DFT results

Formula	Space group	Case	Method	Remark	Result
Y2IrSi2	C2/m	Ni substituting for Si (next to 1 Ir, 1 Si and 7 Y), 1 in 12	PET-OMat-S (machine-learned potential)	-	substitution energy E_sub 1.32 eV
ZrTiCu	P4/nmm	(100) surface, 4.6 Å film	HISS	-	average DOS within approximately ±0.2 eV of the Fermi level 0.914 states/eV per atom
tetragonal AgCu3	P4/mmm	(110)-oriented surface, 11.4 Å slab	HSE03	doubtful: it includes the strain energy of another functional's geometry	γ_surf 1.13 J/m^2
orthorhombic platinum monogermanide	-	(110)-oriented surface, 4.7 Å slab	r2SCAN+SOC	-	electron work function 4.83 eV
AgPt	-	thin (10-11)-oriented layer, approximately 9 Å in thickness, {20-21}-oriented with respect to the parent hexagonal axes	DFT-PBEsol	-	lattice parameter along the a axis 2.766 Å; unit cell dimension b 19.51 Å; ⟨d_NN⟩ 2.706 Å; vertical height h between the lowest and highest atoms 9.100 Å
trigonal Ag2LiPt9	P-3m1	-	DFT-r2SCAN	-	density 17.96 g cm⁻³; ⟨d_NN⟩ 2.750 Å; lattice parameter along the a axis 5.561 Å; c-axis length 6.831 Å; average distance d_avg from Ag to the 12 nearest atoms 2.796 Å; average distance d_avg from Li to the 12 nearest atoms 2.759 Å
monoclinic Li2MgS3SeZr	Pm	-	DFT-PBEsol	-	electron effective mass 0.36 m₀
rhombohedral Co3Ni3W2	R32	(10-10)-oriented surface, 5.8 Å slab	DFT-r2SCAN	-	electron work function 4.55 eV